Computed values

| crystal | space group | system | theory | remark | theoretical band gap [eV] | measured |
|---|---|---|---|---|---|---|
| BaYbCu2Se2F2 | P4mm, #99 | on the lattice of BaEuCu2Se2F2 | HSE06 | doubtful: the pseudopotential, basis or grid may have caused an error; 4f levels left out | 2.34 | - |
| CaEuFe4Si4 | Cmmm, #65 | -2% biaxial strain in the (010) plane | PBEsol | - | 0.00 | - |
| TiV2Co | Immm, #71 | - | HSE06 | - | 0.00 | - |
| cinnabar cadmium telluride | P3121, #152 | - | HSE06 | - | 1.03 | CdTe (phase not stated): band gap 1.5 eV (unstressed) |
| NpOs2Si2 | I4/mmm, #139 | - | optB86b-vdW+SOC | - | 0.00 | - |
| Mg4TeSeS10 | P-1, #2 | - | SCAN | - | 0.00 | - |
| Mn2PtAl3 | Pmmm | spins up-up-down-down | LDA | - | 0.00 | - |
| TiSi (titanium monosilicide) | Cmmm, #65 | +1.5% uniaxial strain along [001] | HSE06 | - | 0.00 | unstrained TiSi (Pnma): band gap 0 eV (metallic, no gap) |
| KNa4I5 | Immm | - | HSE06 | - | 4.58 | - |
| CsUAuSe3 | Cmcm, #63 | - | HSE06 | doubtful | 1.79 | - |
| TiTaW3 | Fmm2 | - | mBEEF | - | 0.00 | - |
| C2H2N6O4 | P21/c | at 2 GPa | HSE06+D3(BJ) | - | 4.82 | - |